DFT results

Q: What does WC give for F<sub>6</sub>SeSr (space group C2/m, no. 12)?
A: The calculated band gap is 4.61 eV.

Q: What does PET-MAD-S 1.6+D3(BJ) (machine-learned potential) give for AlClHgS (space group P3m1, no. 156) (remark: without LO-TO splitting)?
A: The highest zone-center phonon is 600 cm-1.